First-principles data

| Formula | System | Method | Remark | Result |
|---|---|---|---|---|
| bare Cu2O(111) surface | band of the Cu-O stretch of O bonded to three Cu and Hf (mixed with the antisymmetric Hf-O stretch of O bonded to three Cu and Hf; the lower in wavenumber of 2 such; one mode per cell) at the reacting site after the step HfCl4 → HfCl3* + Cl*, A_cell = 1.2 nm² | rev-vdW-DF2 | not checked against measurements; another termination may be more stable; the product may have lower forms | out-of-plane IR intensity per cell 0.2 km/mol |
| a free-standing (0001) film of 7 cation layers cut from wurtzite (P63mc) AlN | 2×2 cell, with 3 × (OH⁻ added on the positive face and H⁺ added on the negative face), doped with 1 Ga for Al per 33 Å² cell, dopants in the outermost cation layer at the polarization's negative face | one-shot HSE06 on r2SCAN+rVV10 orbitals and geometries | not checked against measurements | solution energy (taking up wurtzite GaN and giving off wurtzite AlN) -0.052 eV per Ga |